## LuSn2 (space group Cmcm)
r²SCAN results
remark: without LO-TO splitting
ω_max(Γ): 167 1/cm

## La3BiSn4O14 (space group R-3m)
r²SCAN results
remark: has imaginary modes; without LO-TO splitting
ω_max(Γ): 694 1/cm

## D1a WNi4
r²SCAN results
remark: without LO-TO splitting
ω_max(Γ): 270 1/cm

## α-selenium(IV) oxide
r²SCAN+rVV10 results
remark: without LO-TO splitting
ω_max(Γ): 938 1/cm

## NaLiTe (space group Pnma)
r²SCAN+rVV10 results
remark: without LO-TO splitting
ω_max(Γ): 335 1/cm

## Cu2InBSe4 (space group No. 82)
r²SCAN results
remark: without LO-TO splitting
ω_max(Γ): 519 1/cm

## NiPtO3 (space group No. 148)
r²SCAN+U results
remark: without LO-TO splitting
ω_max(Γ): 656 1/cm

## LiGaRh4O8 (space group No. 216)
r²SCAN results
remark: without LO-TO splitting
ω_max(Γ): 622 1/cm

## β-Mn-type Mo3Al2C
r²SCAN results
remark: has imaginary modes; without LO-TO splitting
ω_max(Γ): 664 1/cm

## CrP2O8 (space group No. 15)
r²SCAN+U results
remark: without LO-TO splitting
ω_max(Γ): 1114 1/cm

## NaSmS2 (space group R-3m)
r²SCAN results
remark: without LO-TO splitting
ω_max(Γ): 270 1/cm

## podlesnoite (BaCa2(CO3)2F2)
r²SCAN results
remark: without LO-TO splitting
ω_max(Γ): 1582 1/cm